Computed values

Q: What does r²SCAN give for Sc₄O [#221]?
A: The bare Drude plasma energy is 2.79 eV, the lowest plasmon energy ħω_pl is 7.86 eV, the quasi-static Q_LSPR (−ε1/ε2) at 633 nm is 0.08, the solar absorptance at zero transmittance is 49 %, the luminous transmittance of a 10 nm thick film is 34 % and the average interband ε₂ between 800 and 2500 nm is 25.

Task: estimate the r²SCAN result for Ga₉Ru₅La₂ [#139].
Answer: bare Drude plasma energy 2.32 eV, minimum unscreened plasma energy over polarizations 2.07 eV, lowest plasmon energy ħω_pl 15.20 eV, solar absorptance at zero transmittance 51 %, luminous transmittance of a 10 nm thick film 25 % and width of the photon-energy range with hyperbolic dispersion 0.00 eV

Task: estimate the r²SCAN result for AuLi₂Ge [#216].
Answer: bare Drude plasma energy 6.84 eV, lowest plasmon energy ħω_pl 2.39 eV, optical transparency window width ΔE above the plasmon 0.00 eV, quasi-static Q_LSPR (−ε1/ε2) at 633 nm 2.7, solar absorptance at zero transmittance 31 % and luminous transmittance of a 10 nm thick film 78 %

Task: estimate the r²SCAN result for TiZrCS [#164].
Answer: bare Drude plasma energy 2.70 eV, minimum unscreened plasma energy over polarizations 2.02 eV, lowest plasmon energy ħω_pl 21.07 eV, solar absorptance at zero transmittance 47 %, luminous transmittance of a 10 nm thick film 38 % and width of the photon-energy range with hyperbolic dispersion 0.00 eV

Task: estimate the r2SCAN+rVV10 result for AuCuTe₂ [#12].
Answer: bare Drude plasma energy 4.24 eV, minimum unscreened plasma energy over polarizations 2.32 eV, lowest plasmon energy ħω_pl 15.49 eV, quasi-static Q_LSPR (−ε1/ε2) at 633 nm 0.03, solar absorptance at zero transmittance 46 % and luminous transmittance of a 10 nm thick film 31 %

Task: estimate the r²SCAN result for Ir₂Rh₄Zr₂B [#139].
Answer: bare Drude plasma energy 4.69 eV, minimum unscreened plasma energy over polarizations 4.59 eV, lowest plasmon energy ħω_pl 23.28 eV, solar absorptance at zero transmittance 45 %, luminous transmittance of a 10 nm thick film 20 % and width of the photon-energy range with hyperbolic dispersion 0.00 eV

Task: estimate the r2SCAN+rVV10 result for CuTe [P4/nmm].
Answer: bare Drude plasma energy 4.86 eV, minimum unscreened plasma energy over polarizations 3.80 eV, lowest plasmon energy ħω_pl 2.49 eV, optical transparency window width ΔE above the plasmon 0.00 eV, quasi-static Q_LSPR (−ε1/ε2) at 633 nm 1.5 and solar absorptance at zero transmittance 41 %

Task: estimate the r²SCAN result for CuPdHf₂ [#123].
Answer: bare Drude plasma energy 4.53 eV, minimum unscreened plasma energy over polarizations 4.44 eV, lowest plasmon energy ħω_pl 13.50 eV, quasi-static Q_LSPR (−ε1/ε2) at 633 nm 0.60, solar absorptance at zero transmittance 37 % and luminous transmittance of a 10 nm thick film 38 %

Task: estimate the r²SCAN result for ScZr2TiCo2 [Ibam].
Answer: bare Drude plasma energy 3.38 eV, minimum unscreened plasma energy over polarizations 3.24 eV, lowest plasmon energy ħω_pl 14.92 eV, solar absorptance at zero transmittance 45 %, luminous transmittance of a 10 nm thick film 19 % and width of the photon-energy range with hyperbolic dispersion 0.00 eV

Task: estimate the r²SCAN result for PdNi₂As [#63].
Answer: bare Drude plasma energy 4.32 eV, minimum unscreened plasma energy over polarizations 3.64 eV, lowest plasmon energy ħω_pl 19.07 eV, quasi-static Q_LSPR (−ε1/ε2) at 633 nm 0.24, solar absorptance at zero transmittance 41 % and luminous transmittance of a 10 nm thick film 30 %

Task: estimate the r²SCAN result for Y₄TeSeS₂ [#10].
Answer: bare Drude plasma energy 2.75 eV, minimum unscreened plasma energy over polarizations 1.58 eV, lowest plasmon energy ħω_pl 16.96 eV, quasi-static Q_LSPR (−ε1/ε2) at 633 nm 0.36, solar absorptance at zero transmittance 46 % and luminous transmittance of a 10 nm thick film 48 %

Task: estimate the r2SCAN+rVV10 result for KTl2IrBr8 [P2/m].
Answer: bare Drude plasma energy 1.28 eV, minimum unscreened plasma energy over polarizations 1.13 eV, lowest plasmon energy ħω_pl 0.66 eV, optical transparency window width ΔE above the plasmon 0.11 eV, solar absorptance at zero transmittance 82 % and luminous transmittance of a 10 nm thick film 79 %

Q: What does r²SCAN give for Y4Rh7Bi6 [Im-3m]?
A: The bare Drude plasma energy is 2.71 eV, the lowest plasmon energy ħω_pl is 14.33 eV, the solar absorptance at zero transmittance is 46 %, the luminous transmittance of a 10 nm thick film is 27 % and the average interband ε₂ between 800 and 2500 nm is 35.

Task: estimate the r²SCAN result for GaAl [I41/amd].
Answer: bare Drude plasma energy 12.53 eV, minimum unscreened plasma energy over polarizations 12.45 eV, lowest plasmon energy ħω_pl 14.69 eV, quasi-static Q_LSPR (−ε1/ε2) at 633 nm 2.5, solar absorptance at zero transmittance 8 % and luminous transmittance of a 10 nm thick film 7 %

Task: estimate the r²SCAN result for Ir2AlB2 [I4/mmm].
Answer: bare Drude plasma energy 5.64 eV, minimum unscreened plasma energy over polarizations 3.06 eV, lowest plasmon energy ħω_pl 23.28 eV, solar absorptance at zero transmittance 50 %, luminous transmittance of a 10 nm thick film 54 % and width of the photon-energy range with hyperbolic dispersion 0.57 eV

Q: What does r²SCAN give for BiCuYb [#194]?
A: The bare Drude plasma energy is 2.09 eV, the minimum unscreened plasma energy over polarizations is 1.19 eV, the lowest plasmon energy ħω_pl is 12.73 eV, the solar absorptance at zero transmittance is 52 %, the luminous transmittance of a 10 nm thick film is 16 % and the width of the photon-energy range with hyperbolic dispersion is 0.00 eV.

Task: estimate the r²SCAN result for InCa₃O [#194].
Answer: bare Drude plasma energy 2.46 eV, minimum unscreened plasma energy over polarizations 1.99 eV, lowest plasmon energy ħω_pl 1.05 eV, optical transparency window width ΔE above the plasmon 0.00 eV, solar absorptance at zero transmittance 56 % and luminous transmittance of a 10 nm thick film 31 %

Task: estimate the r²SCAN result for In₄Zn₃MgBa₂ [#115].
Answer: bare Drude plasma energy 4.96 eV, minimum unscreened plasma energy over polarizations 4.70 eV, lowest plasmon energy ħω_pl 10.54 eV, quasi-static Q_LSPR (−ε1/ε2) at 633 nm 0.14, solar absorptance at zero transmittance 40 % and luminous transmittance of a 10 nm thick film 25 %

Q: What does r²SCAN give for Ag₅RhY₆ [#65]?
A: The bare Drude plasma energy is 4.26 eV, the minimum unscreened plasma energy over polarizations is 3.91 eV, the lowest plasmon energy ħω_pl is 11.51 eV, the quasi-static Q_LSPR (−ε1/ε2) at 633 nm is 0.49, the solar absorptance at zero transmittance is 39 % and the luminous transmittance of a 10 nm thick film is 51 %.

Task: estimate the r²SCAN result for AgPt₂B₂ [#139].
Answer: bare Drude plasma energy 5.95 eV, minimum unscreened plasma energy over polarizations 3.99 eV, lowest plasmon energy ħω_pl 15.59 eV, solar absorptance at zero transmittance 44 %, luminous transmittance of a 10 nm thick film 22 % and width of the photon-energy range with hyperbolic dispersion 0.30 eV

Q: What does r²SCAN give for Ga₂Ru₃Ta [#123]?
A: The bare Drude plasma energy is 4.65 eV, the minimum unscreened plasma energy over polarizations is 4.10 eV, the lowest plasmon energy ħω_pl is 22.49 eV, the solar absorptance at zero transmittance is 50 %, the luminous transmittance of a 10 nm thick film is 20 % and the width of the photon-energy range with hyperbolic dispersion is 0.00 eV.

Task: estimate the r²SCAN result for Al₂Pt₇Ca₃ [#166].
Answer: bare Drude plasma energy 3.09 eV, minimum unscreened plasma energy over polarizations 2.90 eV, quasi-static Q_LSPR (−ε1/ε2) at 633 nm 0.17, solar absorptance at zero transmittance 37 %, luminous transmittance of a 10 nm thick film 24 % and width of the photon-energy range with hyperbolic dispersion 0.00 eV

Q: What does r²SCAN give for GaZnCuPt [#216]?
A: The bare Drude plasma energy is 8.54 eV, the lowest plasmon energy ħω_pl is 2.31 eV, the optical transparency window width ΔE above the plasmon is 0.00 eV, the quasi-static Q_LSPR (−ε1/ε2) at 633 nm is 4.2, the solar absorptance at zero transmittance is 23 % and the luminous transmittance of a 10 nm thick film is 65 %.

Q: What does r²SCAN give for AuRu₂Ti₃ [#123]?
A: The bare Drude plasma energy is 4.11 eV, the minimum unscreened plasma energy over polarizations is 3.47 eV, the lowest plasmon energy ħω_pl is 11.44 eV, the solar absorptance at zero transmittance is 43 %, the luminous transmittance of a 10 nm thick film is 19 % and the width of the photon-energy range with hyperbolic dispersion is 0.00 eV.

Q: What does r²SCAN give for InAgPtBa [#160]?
A: The bare Drude plasma energy is 4.75 eV, the minimum unscreened plasma energy over polarizations is 2.52 eV, the lowest plasmon energy ħω_pl is 8.10 eV, the quasi-static Q_LSPR (−ε1/ε2) at 633 nm is 0.81, the solar absorptance at zero transmittance is 40 % and the luminous transmittance of a 10 nm thick film is 55 %.

Q: What does r²SCAN give for ZrHf₂YN₄ [#74]?
A: The bare Drude plasma energy is 6.31 eV, the minimum unscreened plasma energy over polarizations is 5.95 eV, the lowest plasmon energy ħω_pl is 2.85 eV, the optical transparency window width ΔE above the plasmon is 0.15 eV, the quasi-static Q_LSPR (−ε1/ε2) at 633 nm is 5.8 and the solar absorptance at zero transmittance is 18 %.

Q: What does r²SCAN give for Ga₂In₂Ag₇ [#12]?
A: The bare Drude plasma energy is 6.05 eV, the minimum unscreened plasma energy over polarizations is 5.45 eV, the lowest plasmon energy ħω_pl is 9.13 eV, the quasi-static Q_LSPR (−ε1/ε2) at 633 nm is 1.3, the solar absorptance at zero transmittance is 23 % and the luminous transmittance of a 10 nm thick film is 26 %.

Q: What does r²SCAN give for ReTm₂C₂ [#62]?
A: The bare Drude plasma energy is 2.74 eV, the minimum unscreened plasma energy over polarizations is 2.34 eV, the lowest plasmon energy ħω_pl is 18.14 eV, the solar absorptance at zero transmittance is 54 %, the luminous transmittance of a 10 nm thick film is 32 % and the width of the photon-energy range with hyperbolic dispersion is 0.00 eV.

Q: What does r2SCAN+U give for V₄Cu₃YO₁₂ [#12]?
A: The bare Drude plasma energy is 1.43 eV, the minimum unscreened plasma energy over polarizations is 0.62 eV, the lowest plasmon energy ħω_pl is 11.61 eV, the solar absorptance at zero transmittance is 74 %, the luminous transmittance of a 10 nm thick film is 66 % and the width of the photon-energy range with hyperbolic dispersion is 0.11 eV.

Q: What does r²SCAN give for ZnPd₆Ba₂As [#12]?
A: The bare Drude plasma energy is 2.30 eV, the minimum unscreened plasma energy over polarizations is 1.58 eV, the solar absorptance at zero transmittance is 49 %, the luminous transmittance of a 10 nm thick film is 24 %, the width of the photon-energy range with hyperbolic dispersion is 0.00 eV and the average interband ε₂ between 800 and 2500 nm is 22.

Q: What does r²SCAN give for Al₂ZnCu₄Zr [#166]?
A: The bare Drude plasma energy is 5.11 eV, the minimum unscreened plasma energy over polarizations is 4.91 eV, the lowest plasmon energy ħω_pl is 15.07 eV, the quasi-static Q_LSPR (−ε1/ε2) at 633 nm is 0.19, the solar absorptance at zero transmittance is 39 % and the luminous transmittance of a 10 nm thick film is 26 %.

Q: What does r²SCAN give for AgMg₃Y₄ [#123]?
A: The bare Drude plasma energy is 3.35 eV, the lowest plasmon energy ħω_pl is 11.21 eV, the quasi-static Q_LSPR (−ε1/ε2) at 633 nm is 0.19, the solar absorptance at zero transmittance is 44 %, the luminous transmittance of a 10 nm thick film is 32 % and the width of the photon-energy range with hyperbolic dispersion is 0.00 eV.